Computed values

Formula	Symmetry	Functional	Bulk modulus [GPa]
Mn3SiO8	Cmmm	DFT-r2SCAN	267
monoclinic BiGdF6	P2_1/m	DFT-r2SCAN	120